Crystal & Case & Method & Remark & Result \\
\hline
amorphous La$_2$Si$_2$O$_7$ network & reaction La-O + HBr → La-Br + H-O of one molecule with one La-O bond, reaction product at a typical 2.46 Å bond, attacked La 6-fold coordinated by O, leaving O bound to 1 Si and 2 La at 120° and 132° to the bond & r²SCAN+rVV10 & a learned potential made the glass; other bonds change too; the molecule falls apart with no barrier & separation between the La under attack and the departing O 4.60 angstrom; d(La–Br) between the attacked atom and the Br from the molecule 2.99 angstrom; distance between the Br of the molecule and the transferred H 3.30 angstrom; d(O_leaving–H_transferred) 0.99 angstrom \\
amorphous La2Hf2O7 & reaction La-O + H2O → La-OH + H-O of one molecule with one La-O bond, at one 2.42 Å bond picked for a low transition state, with the attacked La bonded to 6 O, and the leaving O to 1 Hf and 2 La at angles of 104° and 131° to the bond, in the product & r²SCAN+rVV10 & a learned potential made the glass; other bonds change too; the attacked bond doesn't fully break & separation between the La under attack and the departing O 2.64 angstrom; d(La–O) between the attacked atom and the O from the molecule 2.59 angstrom; distance between the O of the molecule and the transferred H 2.31 angstrom; d(O_leaving–H_transferred) 0.98 angstrom \\